Computed values

## L11 PtCu in R-3m
r²SCAN + Boltzmann transport with electron-phonon scattering results
remark: this method missed its lab check on Hall coefficients for a constant mean free path; so anisotropic that a polycrystal's value can lie far from the mean
weak-field ordinary Hall coefficient at 295 K with the magnetic field along the a axis: 0.239 ×10⁻¹⁰ m³/C
low-field ordinary RH (295 K, H ∥ c): 1.90 ×10⁻¹⁰ m³/C
low-field ordinary Hall constant at 295 K, averaged over field directions (positive if hole-like): 0.793 ×10⁻¹⁰ m³/C
Hall mobility μH limited by electron-phonon scattering (T = 295 K, from orientationally averaged quantities): 24 cm²/Vs

## bare W(110) versus amorphous Si3N4 with 4.3 NH2 and 4.3 NH per nm², initial uptake of MoCl5 after the inhibitor iodoethane (100 Pa; a full layer wherever it stays), precursor at 10 Pa
transition-state theory on rev-vdW-DF2//r²SCAN+rVV10 (no better than guessing on published processes) results
remark: this method missed its lab check on sticking probabilities; first steps on ideal surfaces, not a film's selectivity; one patch of a glass that a learned potential made; the limits are for a further step that takes 1 s or no time; the slab has a lower form; this approach missed its lab check on selectivity; uptake on Si3N4 may be too high; uptake on W(110) is rough
minimum log10 ratio of the uptake rate on W(110) to that on Si3N4 at 400 °C: -2.1
minimum log10 ratio of the uptake rate on W(110) to that on Si3N4 at 550 °C: -5.2
upper limit of the log10 uptake-rate ratio W(110)/Si3N4 at 400 °C: 0.5
upper limit of the log10 uptake-rate ratio W(110)/Si3N4 at 550 °C: 1.4

## elementary step BHOCH(CH2N(CH3)2)(CH3)* → BH* + dmap* over Ni(111), dmap: 1-dimethylamino-2-propoxide
rev-vdW-DF2 results
remark: not checked against measurements
reaction energy with each species adsorbed separately: 0.60 eV

## aluminum–gadolinium co-doped tetragonal HfO2 (P42/nmc), on 3.12% and 3.12% of cation sites respectively, with 1.56% of O sites vacant as compensation, relaxed lattice parameters and positions (zero stress), one Hf30AlGdO63 SQS, no configurational averaging
r²SCAN+rVV10 results
remark: the tetragonal cell is distorted, and is tetragonal only on average
V per cation: 33.29 Å³